Computed values

Task: estimate the ωB97M-V//ωB97X-D3(BJ) result for the gas-phase ion-pair formation e⁻ + ScCp2 → ScCp⁺ + Cp⁻ + e⁻ (remark: not checked against measurements).
Answer: thermochemical threshold energy at 0 K 8.11 eV

Q: What does B2GP-PLYP-D3(BJ)//ωB97X-D3(BJ) give for the gas-phase DEA reaction CoF(CO) + e⁻ → Co(CO) + F⁻ (remark: not checked against measurements)?
A: The thermochemical threshold energy at 0 K is 2.45 eV.

Q: What does r2SCAN-D4//ωB97X-D3(BJ) give for the gas-phase dissociative electron attachment e⁻ + LaCl3(OMe2) → LaCl2(OMe2) + Cl⁻ (remark: not checked against measurements)?
A: The thermochemical threshold energy at 0 K is 1.93 eV.

Q: What does CCSD(T)//ωB97X-D3(BJ) give for the gas-phase dissociative electron attachment e⁻ + SiF2(OEt) → SiF(OEt)⁻ + F (remark: not checked against measurements)?
A: The thermochemical threshold energy at 0 K is 4.54 eV.

Q: What does B2GP-PLYP-D3(BJ)//ωB97X-D3(BJ) give for the gas-phase dissociative electron attachment e⁻ + Ru(allyl)2(cod) → Ru(allyl)(cod)⁻ + allyl (cod: 1,5-cyclooctadiene) (remark: not checked against measurements)?
A: The thermochemical threshold energy at 0 K is 1.34 eV.

Q: What does r2SCAN-D4//ωB97X-D3(BJ) give for dissociative electron capture by gaseous GaI2 to give GaI⁻ and atomic iodine (remark: not checked against measurements)?
A: The thermochemical threshold energy at 0 K is 0.67 eV.

Task: estimate the CCSD(T)//ωB97X-D3(BJ) result for the gas-phase dissociative ionization e⁻ + WO(NH2) → W(NH2) + O⁺ + 2 e⁻ (remark: not checked against measurements; a ground state's spin is unsure).
Answer: thermochemical threshold energy at 0 K 20.87 eV

Q: What does B2GP-PLYP-D3(BJ)//ωB97X-D3(BJ) give for the gas-phase DEA reaction InCl2(OH) + e⁻ → InCl(OH) + Cl⁻ (remark: not checked against measurements)?
A: The thermochemical threshold energy at 0 K is 0.14 eV.

Q: What does CCSD(T)//ωB97X-D3(BJ) give for the gas-phase dissociative electron attachment e⁻ + LuI2 → LuI⁻ + I (remark: not checked against measurements; includes a large, rough spin-orbit shift)?
A: The thermochemical threshold energy at 0 K is 2.47 eV.

Task: estimate the CCSD(T)//ωB97X-D3(BJ) result for dissociative electron capture by gaseous WOF2 to give WOF⁻ and atomic fluorine (remark: not checked against measurements; a ground state's spin is unsure).
Answer: thermochemical threshold energy at 0 K 4.28 eV

Q: What does r2SCAN-D4//ωB97X-D3(BJ) give for the gas-phase dissociative electron attachment e⁻ + Si(allyl)Cl3 → SiCl3 + allyl⁻ (remark: not checked against measurements)?
A: The thermochemical threshold energy at 0 K is 2.55 eV.

Q: What does B2GP-PLYP-D3(BJ)//ωB97X-D3(BJ) give for the gas-phase dissociative electron attachment e⁻ + RhCl(PF3)2 → Rh(PF3)2⁻ + Cl (remark: not checked against measurements)?
A: The thermochemical threshold energy at 0 K is 0.85 eV.

Task: estimate the r2SCAN-D4//ωB97X-D3(BJ) result for the reaction Ba(OH)2(g) + e⁻ → Ba(OH)(g) + OH⁻(g) (remark: not checked against measurements).
Answer: thermochemical threshold energy at 0 K 2.82 eV

Q: What does PBE0-D3(BJ)//ωB97X-D3(BJ) give for the gas-phase dissociative ionization e⁻ + Ta(NMe2)5 → Ta(NMe2)4 + NMe2⁺ + 2 e⁻ (remark: not checked against measurements; a ground state's spin is unsure; the ion is taken intact, though it has a lower isomer)?
A: The thermochemical threshold energy at 0 K is 11.40 eV.

Q: What does r2SCAN-D4//ωB97X-D3(BJ) give for dissociative electron capture by gaseous NH2OH to give H2NO⁻ and atomic hydrogen (parent molecule: hydroxylamine) (remark: not checked against measurements)?
A: The thermochemical threshold energy at 0 K is 3.00 eV.

Q: What does r2SCAN-D4//ωB97X-D3(BJ) give for the gas-phase electron-impact dissociative ionization e + CoF2(NH2) → CoF2⁺ + NH2 + 2e (remark: not checked against measurements)?
A: The thermochemical threshold energy at 0 K is 12.67 eV.